First-principles data

Hf2Zn (space group I4/mmm) by HSE06 → calculated energy gap 0.0 eV
Zr3TaC (space group Pm-3m), on the lattice of Ti3TaC by HISS → calculated energy gap 0.0 eV
AgAuICl (space group Cm) by HSE06 → calculated energy gap 2.8 eV
Ti4Al3 (space group I4/mmm), on the lattice of V4Al3 by rSCAN → calculated energy gap 0.0 eV
Fe3Pt6MnNi2 (space group C2/m) by MS0 (remark: not the ground state) → calculated energy gap 0.0 eV
SnGeSe4 (space group C2), -3% uniaxial strain along [100], other dimensions held by r²SCANh → calculated energy gap 2.4 eV
ScSbSeTe2 (space group C2/m) by r²SCAN+D3(BJ) → calculated energy gap 1.0 eV
Cd3ZnSe4 (space group P-43m), at 10 GPa by MN15-L → calculated energy gap 1.7 eV
KRbRuS2Cl4 (space group I-4m2) by PBEsol → calculated energy gap 0.5 eV
InAl2NAs2 (space group Imm2) by HSE06 → calculated energy gap 0.8 eV
Mg3Y4Al (space group P4/mmm) by HSE06 → calculated energy gap 0.0 eV
InGaSSe (space group R3m), -3% biaxial strain in the (0001) plane, other dimensions held by HSE06+D3(BJ) → calculated energy gap 1.9 eV